Formula & Space group & System & Theory & Remark & Substitutional energy [eV] \\
\hline
Zr$_{3}$O & R-3c, rhombohedral & substitutional Pd on the Zr site, substituted fraction x = 1/24 & PBEsol & - & 0.92 \\
Bi$_{4}$SeS & P-3m1, trigonal & substitutional I on the Se site, substituted fraction x = 1/6 & PET-OMat-S (machine-learned potential) & - & -0.34 \\
PtPd$_{3}$Al$_{3}$Si & R3, rhombohedral & substitutional Ag on the Pt site, substituted fraction x = 1/4 & rMS-RPBEl & doubtful: it includes the strain energy of another functional's geometry & 2.23 \\
antimony trisulfide & P-1, triclinic & substitutional Si on the Sb site (site 3 of 4), substituted fraction x = 1/16 & LDA & doubtful: it includes the strain energy of another functional's geometry & 0.30 \\
MnTiVSe4 & P1 & Sn substituting for Ti, 1 in 4 & r2SCAN+rVV10 & doubtful: it includes the strain energy of another functional's geometry & 3.09 \\
Ge$_{7}$C & Pm, monoclinic & substitutional Al on the Ge site (site 3 of 7), substituted fraction x = 1/28 & SevenNet-l3i5 (machine-learned potential) & - & -0.34 \\
LaCuS$_{2}$ & P2$_{1}$/c, monoclinic & substitutional I on the S site (3-fold site), substituted fraction x = 1/16 & HSE06 & - & 2.16 \\
Y$_{2}$Ir$_{3}$GaSi$_{4}$ & P-4m2, tetragonal & substitutional Cd on the Ga site, substituted fraction x = 1/4 & SevenNet-0 (machine-learned potential) & - & 0.86 \\
SnTe & Pnma & Pb substituting for Sn, 1 in 16 & r2SCAN & doubtful: it includes the strain energy of another functional's geometry & -0.40 \\
cubic yttrium oxide & - & substitutional Ba on the Y site (site 1 of 2), substituted fraction x = 1/16 & SOGGA & doubtful: it includes the strain energy of another functional's geometry & 5.24 \\
InAt$_{3}$ & C2/m, monoclinic & substitutional Hg on the In site, substituted fraction x = 1/8 & rVV10 & - & 1.36 \\
Zr2S3 & R-3 & Hf substituting for Zr (site 2 of 3), 1 in 16 & LDA & doubtful: it includes the strain energy of another functional's geometry & 0.15 \\
Ba$_{2}$Pt$_{5}$Si & I4mm, tetragonal & substitutional Pb on the Si site, substituted fraction x = 1/4 & PBEsol & - & 2.25 \\
2H-copper aluminum oxide & - & substitutional P on the Cu site, substituted fraction x = 1/8 & r2SCAN & - & 1.17 \\
1T-niobium disulfide & P-3m1, trigonal & substitutional vanadium on the Nb site, substituted fraction x = 1/9 & rVV10 & - & 0.44 \\
Ti$_{2}$Co & Fd-3m, cubic & substitutional Bi on the Ti site (6-fold site), substituted fraction x = 1/16 & PBEsol & - & 0.95 \\
selenium & Pm-3m, cubic & substitutional I, substituted fraction x = 1/32 & SCAN & doubtful: it includes the strain energy of another functional's geometry & 0.46 \\
Al$_{5}$B$_{2}$P$_{2}$As$_{5}$ & R3m, rhombohedral & substitutional Pb on the Al site (site 2 of 5), substituted fraction x = 1/15 & r2SCAN & - & 2.81 \\
Sc2CoAs & Amm2 & Zn substituting for As, 1 in 6 & PBEsol & - & 2.33 \\
Rh$_{2}$Cu$_{5}$ & P-1, triclinic & substitutional Au on the Cu site (next to 8 Cu and 4 Rh), substituted fraction x = 1/20 & r2SCAN+SOC & doubtful: it includes the strain energy of another functional's geometry & 0.12 \\
ReSTe & I-4m2, tetragonal & substitutional Pt on the Re site, substituted fraction x = 1/8 & PBEsol & - & 1.17 \\
Ca$_{2}$RhAl$_{3}$ & R-3m, rhombohedral & substitutional Sr on the Ca site, substituted fraction x = 1/8 & PBEsol & - & 0.53 \\
Heusler TiCo2Al & Fm-3m & Ru substituting for Ti, 1 in 8 & MS0 & doubtful: it includes the strain energy of another functional's geometry & 1.40 \\
GeBiTe3 & P-1 & Si substituting for Ge, 1 in 6 & LDA & doubtful: it includes the strain energy of another functional's geometry & 0.31 \\